DFT results

HSE06 predicts that Ba2Nb5O9 [P4/mmm] has a density of states N(E) averaged over approximately EF ± 0.4 eV of 0.113 states/eV per atom.
PBEsol predicts that Zr4PtSi [P4/mcc, no. 124] has a density of states N(E) averaged over approximately EF ± 0.4 eV of 0.993 states/eV per atom, an isotropic shear modulus μ (Hill approximation) of 50.11 GPa, a VRH Young's modulus of 134.5 GPa, an elastic tensor component C11 of 205.8 GPa, an elastic tensor component C12 of 124.5 GPa and an elastic tensor component C13 of 95.10 GPa.
r2SCAN gives a (010) slab of TaW2Mo [Immm, no. 71] (6.7 Å film) a density of states N(E) averaged over approximately EF ± 0.2 eV of 0.913 states/eV per atom.
HSE06 predicts that a (110) slab of Ra2LaOsO6 [Fm-3m, no. 225] (9.1 Å film) (remark: not the ground state; doubtful: it includes the strain energy of another functional's geometry) has a γ_surf of 1.26 J m⁻².
HSE06 predicts that Nb substituting for Cu in Cu2Al3 [P-3m1] (1 in 18) has a density of states N(E) averaged over approximately EF ± 0.4 eV of 0.225 states/eV per atom.
r2SCAN+D3(BJ) gives a free-standing 2D crystal of AsNbO4 [P-1, no. 2] (2 layers) a theoretical lowest direct bandgap of 3.299 eV.
r2SCAN gives chalcopyrite CuGaTe2 [I-42d] a lattice constant a of 6.032 Å, a lattice constant c of 12.02 Å, a D_calc of 5.901 g/cm3, an average nearest-neighbor distance ⟨dNN⟩ of 2.590 Å and an average distance from Te to its 4 nearest neighbors of 2.609 Å. Measurements on CuGaTe2 (I-42d) find a = 6 Å (chalcopyrite, 300 K) and a density of 5.99 g/cm³ (chalcopyrite).
MACE-MPA-0 (machine-learned potential) gives a (100) slab of CaRhPtGa2 [P4/nmm, no. 129] (6.4 Å film) a γ_surf of 1.09 J m⁻².